When LaCaNaBr6 in P3, #143 (using the NaSrLaBr6 cell parameters) is calculated with HSE06 hybrid DFT, the calculated band-gap energy is 5.1 eV.

When MgB2Se4 in I4/m (on the lattice of MgB2S4) is calculated with DFT-LDA, the calculated band-gap energy is 0.7 eV.

When NaSnH in P21/m is calculated with DFT (PBEsol), the calculated band-gap energy is 0.0 eV.

We ran RS-DDH on C6H10Cl4N4Pd in P-1, #2 and found that its calculated band-gap energy is 5.0 eV.

When PtHfO4 in I41md, #109 is calculated with TM, the calculated band-gap energy is 1.2 eV.

When ZrAg8 in I4/mmm, #139 is calculated with HSE06 hybrid DFT, the calculated band-gap energy is 0.0 eV.

We ran HSE06 hybrid DFT on BaC2 in C2/c and found that its calculated band-gap energy is 3.3 eV.

When C10H14O4Pt in P-1, #2 is calculated with r2SCAN+rVV10, the calculated band-gap energy is 2.6 eV.

We ran DD-r2SCANH on C4H12CdI2N4O4 in Fdd2, #43 and found that its calculated band-gap energy is 6.5 eV.

We ran r2SCAN-L on FeNi6 in R-3m and found that its calculated band-gap energy is 0.0 eV.

We ran TM on HfFeF6 in R-3, #148 and found that its calculated band-gap energy is 0.0 eV.

When Bi2PdU in P4/nmm, #129 is calculated with HSE12s, the calculated band-gap energy is 0.0 eV.

We ran HSE06 hybrid DFT on Cr7Ge in Pm-3, #200 and found that its calculated band-gap energy is 0.0 eV.

When Hg2Mg2CsAs3 in Pmmm, #47 is calculated with HSE06 hybrid DFT, the calculated band-gap energy is 0.6 eV.

We ran WC on Al2Ga4N3AsP2 in R3, #146 and found that its calculated band-gap energy is 0.0 eV.

We ran DFT (PBEsol) on Ru3CuNi2Pt2 in I4mm, #107 and found that its calculated band-gap energy is 0.0 eV.

When BaSeCl in C2/m, #12 (using the BaSCl cell parameters) is calculated with HSE06 hybrid DFT, the calculated band-gap energy is 2.7 eV.

When Zr2Pt2Te3Se5 in Pm is calculated with rev-vdW-DF2, the calculated band-gap energy is 0.0 eV.

We ran HSE12s on HgSbAs in P3m1, #156 and found that its calculated band-gap energy is 0.0 eV.

When WO3 in P4/nmm is calculated with r2SCAN meta-GGA, the calculated band-gap energy is 0.9 eV. In experiments on WO3 (P21/c), the band gap is 2.7 eV (n-type).

We ran HSE06 hybrid DFT on Zr3Se in Cmcm, #63 (uniaxially strained by +3% along [010]) and found that its calculated band-gap energy is 0.0 eV.

We ran HSE06+D3 on P2Te2S in R-3m and found that its calculated band-gap energy is 0.7 eV.

We ran r2SCAN meta-GGA on Ir2Mo5Ti in P-4m2, #115 and found that its calculated band-gap energy is 0.0 eV.

We ran vdW-DF2 on WMoIrCu in Pmm2 and found that its calculated band-gap energy is 0.0 eV.

When Ge5Si4C in Imm2 (+3% biaxial strain in the (001) plane, other dimensions held) is calculated with r2SCAN meta-GGA, the calculated band-gap energy is 0.0 eV.

When PbSrH2O2ClBr in P3m1, #156 (uniaxially strained by +0.8% along [11-20]) is calculated with MS1, the calculated band-gap energy is 3.4 eV.

When C4H12Br4FeAs in F-43m, #216 (applied [001]–[110] shear of +3%) is calculated with DFT-LDA, the calculated band-gap energy is 1.2 eV.

We ran r2SCAN+SOC on SnBi5S5 in C2/m, #12 and found that its calculated band-gap energy is 0.0 eV.

We ran SOGGA on LaNiO3 in Imma (-4.5% biaxial strain in the (001) plane) and found that its calculated band-gap energy is 0.0 eV. In experiments on unstrained LaNiO3 (phase not stated), the band gap is 0 eV (metallic, no gap).

When RhNiF6 in R-3, #148 is calculated with DFT-LDA, the calculated band-gap energy is 0.0 eV.

When Pt3Ta in Pmmn, #59 (using the TaAu3 cell parameters) is calculated with HSE06 hybrid DFT, the calculated band-gap energy is 0.0 eV.

When CrInCs2Cl6 in Fm-3m, #225 is calculated with r2SCAN meta-GGA (remark: not the ground state), the calculated band-gap energy is 1.3 eV.